InTl2Au3O6 (space group C2/m) was studied in r2SCAN+D3(BJ)-ATM, where its density of states within about 0.4 eV of the Fermi energy equals 0.232 states/eV per atom. Within r²SCAN, Cr8AlIn (space group P-1) (remark: not the ground state; doubtful) is found to have a density of states within about 0.4 eV of the Fermi energy of 0.650 states/eV per atom, an ω_max(Γ) of the simulation cell of 373.5 1/cm and a mixing energy relative to Cr4Al and Cr4In in the I4/m structure of 15.51 meV/atom. SnTi2ZrS8 (space group P2/m) (biaxial ε∥ = +1.5%, (001) plane) was studied in rVV10, where its density of states within about 0.4 eV of the Fermi energy equals 0.182 states/eV per atom, its E_strain equals 4.200 meV/atom and its mean in-plane stress σ∥ (positive = tensile) equals 2.004 GPa. Within HSE, HgMg5O6 (space group P4/mmm) is found to have a density of states within about 0.4 eV of the Fermi energy of 0.014 states/eV per atom. Within r2SCAN-L, Zr4TiMoN6 (space group P3m1) is found to have a density of states within about 0.4 eV of the Fermi energy of 0.452 states/eV per atom. Al3Mo8B (space group P422) was studied in LDA, where its density of states within about 0.4 eV of the Fermi energy equals 0.694 states/eV per atom. Within HSE, Al4In2N3As3 (space group P3m1) (at the lattice parameters of Ga2Al4N3As3) is found to have a density of states within about 0.4 eV of the Fermi energy of 0.050 states/eV per atom. L10 IrMn (space group P4/mmm) (+1.5% uniaxial strain along [001]) was studied in HSE, where its density of states within about 0.4 eV of the Fermi energy equals 0.764 states/eV per atom, its ω_max(Γ) of the simulation cell equals 244.2 1/cm, its maximum site-projected spin moment equals 4.209 μ_B, its E_strain equals 1.247 meV/atom and its applied uniaxial stress (σ > 0 for tension) equals 1.845 GPa. Within r²SCAN, InZnY2 (space group P4/mmm) is found to have a density of states within about 0.4 eV of the Fermi energy of 0.590 states/eV per atom. Within LDA (VWN), Ni9Pd2Li (space group P-3m1) is found to have a density of states within about 0.4 eV of the Fermi energy of 1.437 states/eV per atom, a spin polarization near EF of -52.15 % and a maximum site-projected spin moment of 0.613 μ_B. ZnPtBa2Sb2 (space group Amm2) was studied in vdW-DF2, where its density of states within about 0.4 eV of the Fermi energy equals 0.428 states/eV per atom. Within mBEEF, Cu2ZnAu3Ni6 (space group C2/m) is found to have a density of states within about 0.4 eV of the Fermi energy of 0.596 states/eV per atom, a spin polarization near EF of -54.46 % and a maximum site-projected spin moment of 0.746 μ_B. ZnFeY2C (space group P4/mmm) was studied in WC, where its density of states within about 0.4 eV of the Fermi energy equals 0.487 states/eV per atom. Cu8NbTaTi2 (space group C2/m) was studied in rVV10, where its density of states within about 0.4 eV of the Fermi energy equals 0.460 states/eV per atom. VNbC (space group I-42d) was studied in mBEEF, where its density of states within about 0.4 eV of the Fermi energy equals 0.649 states/eV per atom. Within HSE12s, WTa5 (space group C2/m) is found to have a density of states within about 0.4 eV of the Fermi energy of 0.933 states/eV per atom. Within r2SCAN+rVV10, Ga3Al3Ni4V2 (space group I4/mmm) is found to have a density of states within about 0.4 eV of the Fermi energy of 0.490 states/eV per atom. Within r²SCAN, ordered Hf0.25Zr0.75Pd2 (space group Immm) is found to have a density of states within about 0.4 eV of the Fermi energy of 0.515 states/eV per atom. MgLaSc2Pt2 (space group C2/m) was studied in r²SCAN, where its density of states within about 0.4 eV of the Fermi energy equals 0.762 states/eV per atom. MgMnSi (space group P4/nmm) was studied in LDA, where its density of states within about 0.4 eV of the Fermi energy equals 0.539 states/eV per atom, its spin polarization near EF equals -18.11 % and its maximum site-projected spin moment equals 2.244 μ_B. CrFe2Ir9 (space group P-3m1) was studied in PBEsol+SOC, where its density of states within about 0.4 eV of the Fermi energy equals 1.099 states/eV per atom, its maximum site-projected spin moment equals 2.601 μ_B and its maximum absolute site-resolved orbital moment m_orb equals 0.114 μ_B. ordered TaGe0.5Si1.5 (space group P4/nmm) (at the lattice parameters of W2GeSi3) was studied in WC, where its density of states within about 0.4 eV of the Fermi energy equals 0.275 states/eV per atom. Within GGA-PBEsol, Ru2SrSiAs (space group I4mm) (remark: doubtful: it relaxed to a cell whose proportions differ from the given one's by over 8%) is found to have a density of states within about 0.4 eV of the Fermi energy of 0.472 states/eV per atom and an ω_max(Γ) of the simulation cell of 383.7 1/cm. Within rVV10, WF5 (space group C2/c) (biaxial ε∥ = -1.2%, (001) plane) is found to have a density of states within about 0.4 eV of the Fermi energy of 0.595 states/eV per atom, an E_strain of 0.511 meV/atom and a mean in-plane stress σ∥ (positive = tensile) of -0.503 GPa. RuRhPt4Al6 (space group I4/mmm) was studied in HSE, where its density of states within about 0.4 eV of the Fermi energy equals 0.206 states/eV per atom and its ω_max(Γ) of the simulation cell equals 382.6 1/cm. Ca10CuAg (space group I4/mmm) was studied in BLYP, where its density of states within about 0.4 eV of the Fermi energy equals 1.130 states/eV per atom. PtNi3Si8 (space group Pm-3m) was studied in GGA-PBEsol, where its density of states within about 0.4 eV of the Fermi energy equals 0.286 states/eV per atom, its ω_max(Γ) of the simulation cell equals 433.9 1/cm and its mixing energy relative to NiSi2 and PtSi2 in the Fm-3m structure equals 18.55 meV/atom. Within r²SCAN, hcp Sc is found to have a density of states within about 0.4 eV of the Fermi energy of 1.686 states/eV per atom, an unscreened plasma energy averaged over polarisation directions of 3.784 eV, an ab-plane unscreened plasma frequency of 3.069 eV, a Drude plasma energy ħω_p along the c axis of 4.910 eV, a ρ × λ (directional average) of 9.094 10⁻¹⁶ Ω m² and a ρ0λ within the basal plane of 15.04 10⁻¹⁶ Ω m². MnZr2B4 (space group Immm) was studied in HSE, where its density of states within about 0.4 eV of the Fermi energy equals 0.338 states/eV per atom, its spin polarization near EF equals -0.84 % and its maximum site-projected spin moment equals 3.980 μ_B. Nb2WPt (space group Immm) was studied in r²SCAN, where its density of states within about 0.4 eV of the Fermi energy equals 0.971 states/eV per atom and its ω_max(Γ) of the simulation cell equals 227.0 1/cm. Sn2Rh2Sr (space group Fmmm) was studied in optPBE-vdW, where its density of states within about 0.4 eV of the Fermi energy equals 0.512 states/eV per atom. Within HSE, AgSe (space group C2/m) is found to have a density of states within about 0.4 eV of the Fermi energy of 0.320 states/eV per atom.